At the vdW-DF-cx level, trigonal Cu$_{2}$Al$_{3}$ in P-3m1 shows a min. optical phonon freq. at Γ (imag. as negative) of 132.8 cm^-1.
According to DFT-PBEsol, tetragonal Ru6WNbSi4 in I4/mmm, no. 139 has a min. optical phonon freq. at Γ (imag. as negative) of 69.10 cm^-1.
At the DFT (r2SCAN) level, tetragonal BeAgVO$_{4}$ in I-4 shows a min. optical phonon freq. at Γ (imag. as negative) of 73.50 cm^-1, a κ$_{l}$,avg (300 K) of 3.674 W/m·K, a lattice contribution to the thermal conductivity normal to the c axis at 300 K of 4.126 W/m·K, a c-axis lattice thermal conductivity at 300 K of 2.769 W/m·K and an average κ$_{L}$ at 300 K (isotopically pure) of 3.679 W/m·K.
At the DFT-PBEsol level, orthorhombic Ag$_{2}$CdSiS$_{4}$ in Pmn2$_{1}$ (under +1.2% shear between [010] and [100]) shows a min. optical phonon freq. at Γ (imag. as negative) of 33.17 cm^-1.
According to DFT (r2SCAN), trigonal KNaAsH in P3m1 has a min. optical phonon freq. at Γ (imag. as negative) of 62.18 cm^-1, an average high-frequency dielectric constant of 4.627 and a n$_{avg}$ (long-wavelength limit, mean over directions) of 2.151.
At the DFT-PBEsol level, orthorhombic NaLi$_{2}$Zr$_{3}$Rh$_{3}$Sn$_{3}$ in Imm2 (pressurized to 9 GPa) shows a min. optical phonon freq. at Γ (imag. as negative) of 106.4 cm^-1.
According to DFT (r2SCAN), monoclinic ordered In0.25Ga0.25Al0.5Sb in Cm has a min. optical phonon freq. at Γ (imag. as negative) of 41.35 cm^-1.
According to DFT (r2SCAN), tetragonal Al$_{4}$NAs$_{2}$Sb in I-42m (pressurized to 0.5 GPa) has a min. optical phonon freq. at Γ (imag. as negative) of 108.5 cm^-1.
According to rVV10, Au2Ga2Se3S in Pm (on the lattice of Au2Al2Se3S) has a min. optical phonon freq. at Γ (imag. as negative) of 40.55 cm^-1.
According to DFT-PBEsol, cubic TiRu$_{3}$C in Pm-3m (constrained to the ZrRu$_{3}$C lattice) has a min. optical phonon freq. at Γ (imag. as negative) of 79.20 cm^-1, an electron-phonon coupling strength λ of 0.258 and an electronic mean free path at T = 300 K of 9.858 nm.
At the DFT-PBEsol level, Au4Ni3 in I4/mmm shows a min. optical phonon freq. at Γ (imag. as negative) of 47.63 cm^-1.
According to DFT (r2SCAN), cubic Ca$_{2}$Sn in Fm-3m (constrained to the Ca$_{2}$Ge lattice) has a min. optical phonon freq. at Γ (imag. as negative) of 185.7 cm^-1.
According to HSE12, tetragonal Pt$_{5}$Ag in P4/mmm has a min. optical phonon freq. at Γ (imag. as negative) of 38.77 cm^-1.
At the DFT (r2SCAN) level, tetragonal GeSi$_{2}$ in I-4m2 (biaxially strained by -1% in the (001) plane) shows a min. optical phonon freq. at Γ (imag. as negative) of 108.0 cm^-1, a κ$_{l}$,avg (300 K) of 80.71 W/m·K, a lattice contribution to the thermal conductivity normal to the c axis at 300 K of 86.97 W/m·K and an average κ$_{L}$ at 300 K (isotopically pure) of 92.58 W/m·K.
According to DFT-PBEsol, cubic perovskite CsMgCl3 in Pm-3m has a min. optical phonon freq. at Γ (imag. as negative) of 81.12 cm^-1, an average high-frequency dielectric constant of 3.097, a n$_{avg}$ (long-wavelength limit, mean over directions) of 1.760 and a signed birefringence (n$_{ε}$ − n$_{ω}$) of 0.000.
At the DFT (LDA) level, tetragonal YAsO$_{4}$ in I4$_{1}$/a (constrained to the ScAsO$_{4}$ lattice) shows a min. optical phonon freq. at Γ (imag. as negative) of 156.6 cm^-1.
According to MACE-MPA-0 (machine-learned potential), rhombohedral ordered In$_{0.4}$Al$_{0.6}$P in R-3m has a min. optical phonon freq. at Γ (imag. as negative) of 59.24 cm^-1.
At the DFT-PBEsol level, NaAlPH in P63mc shows a min. optical phonon freq. at Γ (imag. as negative) of 80.34 cm^-1.
According to DFT-PBEsol, cubic LaPdSb in F-43m (constrained to the ErPdSb lattice) has a min. optical phonon freq. at Γ (imag. as negative) of 148.4 cm^-1.
At the DFT-PBEsol level, cubic TiTa$_{2}$Ru in F-43m (pressurized to 9 GPa) shows a min. optical phonon freq. at Γ (imag. as negative) of 179.0 cm^-1.
At the PET-OMat-S (machine-learned potential) level, Pb4AsSbBr2 in P2/m shows a min. optical phonon freq. at Γ (imag. as negative) of 20.43 cm^-1.
At the CHGNet 0.3.0 (machine-learned potential) level, tetragonal MgZr$_{2}$Rh in P4mm (pressurized to 6 GPa) shows a min. optical phonon freq. at Γ (imag. as negative) of 83.79 cm^-1.
According to PET-OMat-S (machine-learned potential), YScGa2N4 in P4/mmm (on the lattice of YScIn2N4) has a min. optical phonon freq. at Γ (imag. as negative) of -231.4 cm^-1.
At the PET-OMAD-S (machine-learned potential) level, tetragonal K$_{2}$HgGeSe$_{4}$ in I-42m shows a min. optical phonon freq. at Γ (imag. as negative) of 36.60 cm^-1.
At the HISS level, cubic Y$_{2}$CuAu in Fm-3m (constrained to the Y$_{2}$CuGa lattice) shows a min. optical phonon freq. at Γ (imag. as negative) of 53.94 cm^-1.
According to DFT-PBEsol, tetragonal PbTe$_{3}$ in P4/mmm has a min. optical phonon freq. at Γ (imag. as negative) of 32.17 cm^-1.
According to SevenNet-0 (machine-learned potential), rhombohedral Li$_{4}$CdN$_{2}$ in R-3m has a min. optical phonon freq. at Γ (imag. as negative) of 145.5 cm^-1.
According to PBE0, cubic Ba$_{2}$CrSbO$_{6}$ in Fm-3m (under biaxial strain of +1.5% in the (111) plane, other dimensions fixed) has a min. optical phonon freq. at Γ (imag. as negative) of 122.2 cm^-1.
According to DFT (r2SCAN), monoclinic Al$_{5}$N$_{3}$As$_{2}$ in Cm has a min. optical phonon freq. at Γ (imag. as negative) of 87.31 cm^-1.
At the hybrid DFT (HSE06) level, tetragonal WZnAl$_{2}$ in I-4m2 shows a min. optical phonon freq. at Γ (imag. as negative) of 142.0 cm^-1.
According to PBEsol+D3, monoclinic N$_{2}$S$_{3}$O in Cc has a min. optical phonon freq. at Γ (imag. as negative) of 68.56 cm^-1.
According to vdW-DF3-opt1, cubic CuPF$_{6}$ in Fm-3m has a min. optical phonon freq. at Γ (imag. as negative) of -71.28 cm^-1.